At the DFT (r2SCAN) level, amorphous Co76P17Zr7 (remark: a learned potential made the glass; this method failed its lab check) shows a vibrational thermal conductivity at 300 K of 0.81 W/(m K).
At the DFT (r2SCAN) level, amorphous Fe₆₇B₂₅P₈ (remark: a learned potential made the glass; this method failed its lab check) shows a vibrational thermal conductivity at 300 K of 0.81 W/(m K).
According to DFT (r2SCAN), amorphous Fe₅₆B₂₄Ta₂₀ (remark: a learned potential made the glass; this method failed its lab check) has a vibrational thermal conductivity at 300 K of 0.57 W/(m K).
At the DFT (r2SCAN) level, amorphous Fe₈₈P₁₂ (remark: a learned potential made the glass; some cells are partly ordered; this method failed its lab check) shows a vibrational thermal conductivity at 300 K of 0.94 W/(m K).
According to DFT (r2SCAN), amorphous Mo70Co30 (remark: a learned potential made the glass; some cells are partly ordered; this method failed its lab check) has a vibrational thermal conductivity at 300 K of 0.79 W/(m K).
At the DFT (r2SCAN) level, amorphous Co₃₈Ni₃₃B₂₉ (remark: a learned potential made the glass; this method failed its lab check) shows a vibrational thermal conductivity at 300 K of 0.94 W/(m K).
According to DFT (r2SCAN), amorphous Fe₄₁Co₃₈P₂₁ (remark: a learned potential made the glass; this method failed its lab check) has a vibrational thermal conductivity at 300 K of 0.83 W/(m K).
At the DFT (r2SCAN) level, amorphous Co66Ta17B11Ga6 (remark: a learned potential made the glass; this method failed its lab check) shows a vibrational thermal conductivity at 300 K of 0.66 W/(m K).
According to DFT (r2SCAN), amorphous Fe₆₉B₁₈Al₈Hf₅ (remark: a learned potential made the glass; this method failed its lab check) has a vibrational thermal conductivity at 300 K of 0.76 W/(m K).
According to DFT (r2SCAN), amorphous Fe₄₁Ni₃₀B₂₂Zr₇ (remark: a learned potential made the glass; this method failed its lab check) has a vibrational thermal conductivity at 300 K of 0.80 W/(m K).
According to DFT (r2SCAN), amorphous Fe₄₅Co₂₈B₁₅Ta₁₂ (remark: a learned potential made the glass; this method failed its lab check) has a vibrational thermal conductivity at 300 K of 0.66 W/(m K).
At the DFT (r2SCAN) level, amorphous Co₅₉B₂₉Ga₇C₅ (remark: a learned potential made the glass; this method failed its lab check) shows a vibrational thermal conductivity at 300 K of 0.82 W/(m K).
According to DFT (r2SCAN), amorphous Co₇₆B₂₄ (remark: a learned potential made the glass; this method failed its lab check) has a vibrational thermal conductivity at 300 K of 0.93 W/(m K).
At the DFT (r2SCAN) level, amorphous Co60Fe21Nb12Ta7 (remark: a learned potential made the glass; this method failed its lab check) shows a vibrational thermal conductivity at 300 K of 0.79 W/(m K).
At the DFT (r2SCAN) level, amorphous Co58P25B12Fe5 (remark: a learned potential made the glass; this method failed its lab check) shows a vibrational thermal conductivity at 300 K of 0.80 W/(m K).
According to DFT (r2SCAN), amorphous Fe62B29C9 (remark: a learned potential made the glass; this method failed its lab check) has a vibrational thermal conductivity at 300 K of 0.84 W/(m K).
According to DFT (r2SCAN), amorphous Co₈₉Hf₁₁ (remark: a learned potential made the glass; some cells are partly ordered; this method failed its lab check) has a vibrational thermal conductivity at 300 K of 0.76 W/(m K).
At the DFT (r2SCAN) level, amorphous Fe₈₁B₁₀P₉ (remark: a learned potential made the glass; this method failed its lab check) shows a vibrational thermal conductivity at 300 K of 0.90 W/(m K).
At the DFT (r2SCAN) level, amorphous Fe₆₉Co₁₅Ta₁₀Zr₆ (remark: a learned potential made the glass; this method failed its lab check) shows a vibrational thermal conductivity at 300 K of 0.71 W/(m K).
At the DFT (r2SCAN) level, amorphous Co₈₁P₁₉ (remark: a learned potential made the glass; some cells are partly ordered; this method failed its lab check) shows a vibrational thermal conductivity at 300 K of 0.86 W/(m K).
At the DFT (r2SCAN) level, amorphous Co₈₉Ta₁₁ (remark: a learned potential made the glass; some cells are partly ordered; this method failed its lab check) shows a vibrational thermal conductivity at 300 K of 0.81 W/(m K).
According to DFT (r2SCAN), amorphous Co₇₈Ta₁₁C₆Mo₅ (remark: a learned potential made the glass; this method failed its lab check) has a vibrational thermal conductivity at 300 K of 0.74 W/(m K).
According to DFT (r2SCAN), amorphous Co₆₆B₂₇Fe₇ (remark: a learned potential made the glass; this method failed its lab check) has a vibrational thermal conductivity at 300 K of 0.89 W/(m K).
At the DFT (r2SCAN) level, amorphous Fe₇₁Zr₁₄Co₉Si₆ (remark: a learned potential made the glass; some cells are partly ordered; this method failed its lab check) shows a vibrational thermal conductivity at 300 K of 0.82 W/(m K).
According to DFT (r2SCAN), amorphous Co₆₈Ga₂₀Zr₁₂ (remark: a learned potential made the glass; this method failed its lab check) has a vibrational thermal conductivity at 300 K of 0.83 W/(m K).
At the DFT (r2SCAN) level, amorphous Fe₇₃Ni₁₄P₁₃ (remark: a learned potential made the glass; this method failed its lab check) shows a vibrational thermal conductivity at 300 K of 0.91 W/(m K).
At the DFT (r2SCAN) level, amorphous Co₆₀P₂₀Zr₁₅B₅ (remark: a learned potential made the glass; this method failed its lab check) shows a vibrational thermal conductivity at 300 K of 0.70 W/(m K).
At the DFT (r2SCAN) level, amorphous Fe76B14Zr10 (remark: a learned potential made the glass; this method failed its lab check) shows a vibrational thermal conductivity at 300 K of 0.82 W/(m K).
At the DFT (r2SCAN) level, amorphous Co₆₅B₂₅Si₁₀ (remark: a learned potential made the glass; this method failed its lab check) shows a vibrational thermal conductivity at 300 K of 0.87 W/(m K).
According to DFT (r2SCAN), amorphous Co₇₄Fe₁₁Y₁₀B₅ (remark: a learned potential made the glass; this method failed its lab check) has a vibrational thermal conductivity at 300 K of 0.77 W/(m K).
According to DFT (r2SCAN), amorphous Fe74B13Sc13 (remark: a learned potential made the glass; this method failed its lab check) has a vibrational thermal conductivity at 300 K of 0.86 W/(m K).
According to DFT (r2SCAN), amorphous Co₆₆B₃₄ (remark: a learned potential made the glass; this method failed its lab check) has a vibrational thermal conductivity at 300 K of 0.89 W/(m K).